Calculated properties

PET-OMat-S (machine-learned potential) predicts that Ge2PbSi8Sn (space group No. 1) ((010) in-plane biaxial strain of +2.4%) has an average volume per atom of 24 Å^3/atom. DFT-PBEsol predicts that ordered Ga0.5Al0.5P0.75Sb0.25 (space group No. 156) has an average volume per atom of 22 Å^3/atom. DFT (LDA) gives Br6RbScZn (space group No. 149) (remark: doubtful: it relaxed to a cell whose proportions differ from the given one's by over 8%) an average volume per atom of 29 Å^3/atom. DFT-PBEsol predicts that InSrZn3 (space group No. 107) has an average volume per atom of 21 Å^3/atom. DFT-PBEsol predicts that Ni2Ta3W (space group No. 42) has an average volume per atom of 15 Å^3/atom. r²SCAN+SOC gives SrWS4 (space group I41/a) an average volume per atom of 26 Å^3/atom. rVV10 predicts that ClPo (space group No. 12) ((001) in-plane biaxial strain of +2.25%) has an average volume per atom of 32 Å^3/atom. DFT-PBEsol gives Bi2EuNa3S6 (space group No. 12) an average volume per atom of 23 Å^3/atom. LAK gives Ni5PtSn2 (space group No. 139) an average volume per atom of 14 Å^3/atom. DFT-r2SCAN predicts that CMn3Pt (space group No. 115) has an average volume per atom of 13 Å^3/atom. revTPSS gives MoNi2Ru (space group No. 25) an average volume per atom of 12 Å^3/atom. DFT-HSE06 gives Ga4AlN2As3 (space group R3m) (+0.5% biaxial strain in the (0001) plane) an average volume per atom of 18 Å^3/atom. DFT-r2SCAN gives Al9Mo2Ti (space group No. 69) an average volume per atom of 15 Å^3/atom. SevenNet-0 (machine-learned potential) gives AsCsF6K (space group No. 156) an average volume per atom of 19 Å^3/atom. HISS gives CaSb2 (space group P21/m) (remark: doubtful: it relaxed to a cell whose proportions differ from the given one's by over 8%) an average volume per atom of 29 Å^3/atom. DFT-r2SCAN gives Zr2AgCu (space group P4mm) an average volume per atom of 19 Å^3/atom.